Compound, System, Functional, "min. d(N–La), adsorbate N to surface La [angstrom]"
HNMe2 adsorbed on bare hexagonal La2O3(0001), "non-dissociative adsorption, θ = 0.83 nm⁻²", r2SCAN+rVV10, 2.72